formula  space group  system  functional  result
ordered W₀.₅Mo₀.₅SSe  R3m  -  CHGNet 0.3.0+D3(BJ) (machine-learned potential)  V/N 18.6 Å³ per atom
CrHf₄NbN₆  P3̄m1  -1.2% uniaxial strain along [0001]  PET-OMat-S (machine-learned potential)  strain energy Es 1.118 meV/atom; σ (uniaxial, tension positive) -2.733 GPa
SrHfRu2Ge2  Pmn21  +1% uniaxial strain along [010]  AM05  density of states within about 0.4 eV of the Fermi energy 0.605 states/eV per atom
Mo₃ReS₈  Pmm2  -  PBE+D3(BJ)  density of states within about 0.4 eV of the Fermi energy 0.240 states/eV per atom